With RPBE//rev-vdW-DF2, we obtain for the elementary step CNH* + * → NH* + C* on Ru(0001) a forward activation barrier from the adsorbed reactant of 1.10 eV. With RPBE//rev-vdW-DF2, we obtain for Zn(C2H5)F* dissociation into ZnF* and C2H5* on Mo(110) a forward activation barrier from the adsorbed reactant of 0.06 eV and an apparent activation energy relative to the gas-phase reactant of -0.48 eV.